r2SCAN with HSE06 band edges run on Zn2SnO4 (space group P4122), interstitial Ti (remark: a lower state may be missing; a further charge may be stable) finished: lowest stable charge = 3 e
HSE06 run on Al₄Sb₃As (space group P-43m, cubic), Pd_Al center, chemically ordered alloy (remark: a charge may not be stable) finished: lowest stable charge = -2 e
DD-RSH-CAM run on GaAl₃P₄ (space group P-43m, cubic), Ca_Ga center, chemically ordered alloy (remark: a lower state may be missing; a further charge may be stable; this method missed its lab check) finished: lowest stable charge = -1 e
r2SCAN+rVV10 with HSE06 band edges run on 2H-MoSe2 (space group P63/mmc), Pt on Mo's site (remark: a charge may not be stable) finished: lowest stable charge = -2 e
HSE06 run on Ge₄SeS₃ (space group P-1, triclinic), Mo_Ge center, ordered compound, not a random alloy, Wyckoff site 2i, 3 × S at d_avg = 2.44 Å (remark: a charge may not be stable) finished: lowest stable charge = -2 e
r2SCAN with HSE06 band edges run on silicon carbodiimide nitride (Si₂CN₄) (space group Aea2, orthorhombic), Mo_Si center (remark: the carriers may be the host's own; a charge may not be stable) finished: lowest stable charge = -3 e
DD-RSH-CAM run on Al7BN8 (space group Cm), C on Al's site, an ordered alloy, on the 4b site with 4 N neighbours at a mean 1.90 Å (remark: a charge may not be stable; the carriers may be the host's own; a further charge may be stable; this method missed its lab check) finished: lowest stable charge = -5 e
r2SCAN with HSE06 band edges run on zinc(II) oxide (ZnO), Ptᵢ center (remark: a further charge may be stable; a lower state may be missing) finished: lowest stable charge = 0.00 e
HSE06 run on BiSbTe₃ (space group P2/m, monoclinic), Ruᵢ center, chemically ordered alloy (remark: a lower state may be missing; a charge may not be stable; this method missed its lab check) finished: lowest stable charge = -2 e
DD-RSH-CAM run on quartz-type germania, Pdᵢ center (remark: a lower state may be missing; a further charge may be stable; this method missed its lab check) finished: lowest stable charge = -2 e
HSE06 run on CuAu-ordered GaAlAs₂, Siᵢ center, chemically ordered alloy (remark: a lower state may be missing; a charge may not be stable; a further charge may be stable; this method missed its lab check) finished: lowest stable charge = -2 e
DD-RSH-CAM run on GaAl₇N₈ (space group Cm, monoclinic), Crᵢ center, chemically ordered alloy (remark: a lower state may be missing; a charge may not be stable; this method missed its lab check) finished: lowest stable charge = -2 e
HSE06 run on InAlP₂ (space group P-4m2, tetragonal), Cᵢ center (remark: a lower state may be missing; this method missed its lab check) finished: lowest stable charge = -1 e
r2SCAN with HSE06 band edges run on Cu2O (space group Pn-3m), C on Cu's site finished: lowest stable charge = -1 e
DD-RSH-CAM run on InAl₃As₄ (space group P-43m, cubic), Crᵢ center, chemically ordered alloy (remark: a lower state may be missing; this method missed its lab check) finished: lowest stable charge = 0.00 e
r2SCAN with HSE06 band edges run on tungsten(VI) oxide (WO₃) (space group P2₁/c, monoclinic), Pd_W center (remark: a further charge may be stable) finished: lowest stable charge = -3 e
HSE06 run on monoclinic hafnia, Wᵢ center (remark: a lower state may be missing; this method missed its lab check) finished: lowest stable charge = -2 e
r2SCAN with HSE06 band edges run on MgZn₇Se₈ (space group F-43m, cubic), Re_Zn center, chemically ordered alloy, 4b site, 4 Se neighbors, mean bond length 2.47 Å finished: lowest stable charge = 0.00 e
DD-RSH-CAM run on orthorhombic Sb2Se3 (space group Pnma), interstitial Ag (remark: a lower state may be missing; this method missed its lab check) finished: lowest stable charge = -1 e
HSE06 run on ScAl₇N₈ (space group Cm, monoclinic), Ag_Al center, ordered alloy, Wyckoff position 2a, coordinated by 4 N at an average distance of 1.91 Å finished: lowest stable charge = -2 e
DD-RSH-CAM run on HZO (HfZrO₄) (space group Cmmm, orthorhombic), Co_Hf center (remark: a further charge may be stable; this method missed its lab check) finished: lowest stable charge = -2 e
HSE06 run on In₃AlAs₄ (space group P-43m, cubic), Ir_Al center, chemically ordered alloy finished: lowest stable charge = -1 e
DD-RSH-CAM run on germanium (Ge), Nb_Ge center (remark: a further charge may be stable; this method missed its lab check) finished: lowest stable charge = -1 e
r2SCAN+rVV10 with HSE06 band edges run on alpha-GeSe (space group Pnma), Cd on Ge's site (remark: a charge may not be stable) finished: lowest stable charge = -2 e